Simulation summary

Compound & Space group & System & Theory & Result \\
\hline
GeO6TeZn & P312, trigonal & - & r2SCANh & energy of formation -1.44 eV/atom \\
CuKTe & P63/mmc, hexagonal & - & HSE06 & calculated least direct gap 1.61 eV; density 4.35 g/cm³; energy above competing phases -44 meV/atom \\
Ag2LiMg2 & I4/mmm, tetragonal & (103) surface plane & r²SCAN & work function 3.55 eV \\
kermesite (OS2Sb2) & - & (10-1) surface plane & r2SCAN+D4 & ionization energy 5.50 eV \\
CaGa2O4 & Pna21, orthorhombic & substitutional titanium impurity at the calcium site & the study of a defect in HSE06 (with r2SCAN's lattice and size correction) & defect's deepest level by HSE06, from the nearer band edge 2.37 eV \\
AlRhTa & Pnma, orthorhombic & - & r²SCAN & energy of formation -0.53 eV/atom \\
Sc2Te & C2/m, monoclinic & - & r2SCAN+rVV10 & net moment 0.00 μB/atom \\
BiSb2Te3 & P-3m1 & - & r²SCAN & density 6.72 g/cm³; cohesive energy 2.47 eV/atom; states at Fermi level 0.022 per eV per atom \\
Ca2Au2Hg & P4/mbm & - & r2SCAN+rVV10 & volume 23.8 Å³/atom \\
Bi4HgSe7 & C2/m & - & r2SCAN+rVV10, with faces that a learned potential relaxed and DFT didn't & formation energy of a 5 nm particle, from slabs that a learned potential relaxed and DFT didn't -0.308 eV per atom \\
Ba3O6Y2 & I4/mmm, tetragonal & substitutional cobalt impurity at the yttrium site & the study of a defect (r2SCAN, against HSE06's band edges) & defect's formation energy in mid-gap, under the growth that favours it 0.57 eV \\
MgPd2Sb & Fm-3m & - & r²SCAN & shear modulus 31 GPa; Young's modulus 85 GPa \\
Ca2Pt4GaGe3 & P-4m2 & neutral Ca vacancy, Ca-rich & r²SCAN & defect formation energy 3.54 eV \\
NbPd4Pt4 & I4/mmm, tetragonal & - & MS2 & density 16.05 g/cm³; states at Fermi level 0.99 per eV per atom \\
O5Sb2 & C2/c, monoclinic & NSP calculation & r²SCAN & calculated least direct gap 1.41 eV \\
Bi16HfO56Sn15 & R-3, rhombohedral & - & r²SCAN & energy of formation -1.68 eV/atom \\